Simulation summary

DFT (LDA) gives ordered SrS0.5Se0.5 (space group R-3m, No. 166) (remark: doubtful: it includes the strain energy of another functional's geometry) an energy difference ΔE with respect to the P4/mmm phase of -8.80 meV atom⁻¹. RPA@r2SCAN gives RhPt (space group R-3m, No. 166) an energy difference ΔE with respect to the P4/mmm phase of 3.39 meV atom⁻¹. DFT (r2SCAN) gives TiGa (space group Pnma, No. 62) an energy difference ΔE with respect to the P4/mmm phase of 54.72 meV atom⁻¹. DFT (LDA) predicts that Ta3In (space group Cmmm) (remark: doubtful: it includes the strain energy of another functional's geometry) has an energy difference ΔE with respect to the P4/mmm phase of 52.86 meV atom⁻¹. WC predicts that TaIr (space group Pnma, No. 62) (remark: doubtful: it includes the strain energy of another functional's geometry) has an energy difference ΔE with respect to the P4/mmm phase of 37.07 meV atom⁻¹. PET-MAD-S 1.6+D3(BJ) (machine-learned potential) predicts that SrCaTe2 (space group R3m) has an energy difference ΔE with respect to the P4/mmm phase of 58.38 meV atom⁻¹. DFT-PBEsol gives SrTa2O6 (space group C2/m) an energy difference ΔE with respect to the P4/mmm phase of 39.21 meV atom⁻¹. PET-MAD-S 1.6 (machine-learned potential) gives Ta3Ru (space group Fm-3m, No. 225) an energy difference ΔE with respect to the P4/mmm phase of 47.98 meV atom⁻¹.